First-principles data

When Al2SiSe in No. 122 is calculated with HSE06 hybrid DFT, the bulk modulus is 66 GPa. When AgAuNi6In2 in No. 8 is calculated with SevenNet-0 (machine-learned potential), the bulk modulus is 132 GPa.